reaction cyclo[CH(SiCl2)CHCHCHCH]* → cyclo[CH(SiCl)CHCHCHCH]* + Cl* on Ni/Si-terminated NiSi(010) (axes b < a < c) by harmonic transition-state theory on optB88-vdW//rev-vdW-DF2 (remark: the same calculation in rev-vdW-DF2 missed its lab check on barriers; the saddle has no imaginary mode on a rigid slab) => log₁₀ of the forward rate constant k_f (s⁻¹) at 200 °C 8.8, log₁₀ of the forward rate constant k_f (s⁻¹) at 300 °C 9.4, log₁₀ of the forward rate constant k_f (s⁻¹) at 400 °C 9.9, base-10 logarithm of the per-site reverse rate constant in s⁻¹ at 300 °C and unit coverages 7.5
Ru(0001), with a quarter layer of O in hcp hollows (2×2), C atom (in C3H9Si; bonded to 3 H and Si; one of 3 alike) of the adsorbed product of the step SiMe3(NMe2) → SiMe3* + NMe2*, coverage 0.99 per nm² by r2SCAN ΔSCF on r2SCAN+rVV10 geometries (remark: its lab check passed, but had no case like this; the product may have lower forms; the hole is probably overscreened in this small cell) => C 1s core-level binding energy (CLBE, Fermi-level reference, aligned to one measured peak) 284.13 eV